Simulation summary

compound  space group  case  method  result
Rb2ClBr  P4/mmm  +3% biaxial strain in the (001) plane, other dimensions held  DFT-PBE  ΔE vs. the undeformed cell 7.227 meV/atom; ⟨σ_∥⟩ (tension positive) 1.060 GPa
ordered Li₀.₅Na₀.₅Cl₀.₅Br₀.₅  No. 160  -1.5% isotropic strain within the (0001) plane  DFT-PBE  ΔE vs. the undeformed cell 1.560 meV/atom; ⟨σ_∥⟩ (tension positive) -0.775 GPa
ScInGa₂O₆  No. 8  +2% equibiaxial strain in (001), other strain components zero  DFT-PBE  ΔE vs. the undeformed cell 8.275 meV/atom; ⟨σ_∥⟩ (tension positive) 5.576 GPa
HfMoO₅  No. 12  uniaxial [100] strain of -2.4%, laterally clamped  DFT-PBEsol  ΔE vs. the undeformed cell 7.284 meV/atom; applied uniaxial stress (σ > 0 for tension) -7.125 GPa